Calculated properties

[r2SCAN+rVV10] Re3CsS4Br2 [P21/c]: 5p-projected electron count per Cs site in the occupied bands = 6.0, normalized first moment of the occupied Cs 5p projected density of states about the VBM = -7.39 eV, 5d-projected electron count per Re site in the occupied bands = 5.5, normalized first moment of the occupied Re 5d projected density of states about the VBM = -2.99 eV, 3p-projected electron count per S site in the occupied bands = 4.4, normalized first moment of the occupied S 3p projected density of states about the VBM = -3.05 eV
[r2SCAN] CuZrGeAs [P4/nmm]: 4p-projected electron count per Ge site in the occupied bands = 2.8, mean energy of the filled germanium 4p states measured from the Fermi level = -3.77 eV, 4s-projected electron count per As site in the occupied bands = 1.6, mean energy of the filled arsenic 4s states measured from the Fermi level = -12.31 eV, 4p-projected electron count per As site in the occupied bands = 4.0, mean energy of the filled arsenic 4p states measured from the Fermi level = -4.34 eV
[r2SCAN] RbBeCmF6 [P21/m]: 4p-projected electron count per Rb site in the occupied bands = 5.9, normalized first moment of the occupied Rb 4p projected density of states about the VBM = -8.55 eV, per-atom curium 6d orbital population (occupied states) = 0.9, occupied Cm 6d band center relative to the VBM = -4.10 eV, per-atom curium 5f orbital population (occupied states) = 7.1, occupied Cm 5f band center relative to the VBM = -0.19 eV
[r2SCAN] V2InK3O8 [P-3m1]: 3p-projected electron count per K site in the occupied bands = 6.0, normalized first moment of the occupied K 3p projected density of states about the VBM = -11.26 eV, 5s-projected electron count per In site in the occupied bands = 0.5, normalized first moment of the occupied In 5s projected density of states about the VBM = -5.21 eV, 5p-projected electron count per In site in the occupied bands = 0.7, normalized first moment of the occupied In 5p projected density of states about the VBM = -3.52 eV
[r2SCAN] InAuBa4 [C2/c]: 5p-projected electron count per In site in the occupied bands = 3.4, mean energy of the filled indium 5p states measured from the Fermi level = -0.75 eV
[r2SCAN+U+rVV10] RhNiRbBr6 [P312]: 4p-projected electron count per Br site in the occupied bands = 5.4, normalized first moment of the occupied Br 4p projected density of states about the VBM = -2.23 eV
[r2SCAN] Ag4Y3AsS8 [R-3m]: 4d-projected electron count per Ag site in the occupied bands = 9.9, normalized first moment of the occupied Ag 4d projected density of states about the VBM = -2.97 eV, 4d-projected electron count per Y site in the occupied bands = 1.8, 4s-projected electron count per As site in the occupied bands = 1.9, normalized first moment of the occupied As 4s projected density of states about the VBM = -10.18 eV, 4p-projected electron count per As site in the occupied bands = 2.5
[r2SCAN] Sc3Se4O12F [P63]: 2p-projected electron count per F site in the occupied bands = 5.6, normalized first moment of the occupied F 2p projected density of states about the VBM = -3.58 eV
[r2SCAN] Y3SeO7 [C2221]: 4d-projected electron count per Y site in the occupied bands = 1.1, mean energy of the filled yttrium 4d states measured from the Fermi level = -3.90 eV, 4p-projected electron count per Se site in the occupied bands = 1.7, mean energy of the filled selenium 4p states measured from the Fermi level = -7.31 eV, 2p-projected electron count per O site in the occupied bands = 4.8, mean energy of the filled oxygen 2p states measured from the Fermi level = -3.60 eV
[r2SCAN+U] sillenite-type CrBi12O20: 2p-projected electron count per O site in the occupied bands = 5.0, normalized first moment of the occupied O 2p projected density of states about the VBM = -3.62 eV
[r2SCAN] Al2Au4Hf [R-3m]: 5d-projected electron count per Hf site in the occupied bands = 3.1, mean energy of the filled hafnium 5d states measured from the Fermi level = -2.88 eV, 5d-projected electron count per Au site in the occupied bands = 9.6, mean energy of the filled gold 5d states measured from the Fermi level = -5.27 eV, 3p-projected electron count per Al site in the occupied bands = 2.6, mean energy of the filled aluminum 3p states measured from the Fermi level = -3.88 eV
[r2SCAN] K4As2O5 [Cm]: 3p-projected electron count per K site in the occupied bands = 6.0, normalized first moment of the occupied K 3p projected density of states about the VBM = -12.82 eV, 4s-projected electron count per As site in the occupied bands = 1.2, normalized first moment of the occupied As 4s projected density of states about the VBM = -7.19 eV, 4p-projected electron count per As site in the occupied bands = 1.9, normalized first moment of the occupied As 4p projected density of states about the VBM = -3.55 eV